* monoclinic ZrCu₄Al₂ (P2₁/m): r2SCAN real dielectric function ε_1(633 nm) -1.5, imaginary part of the dielectric function at 633 nm 19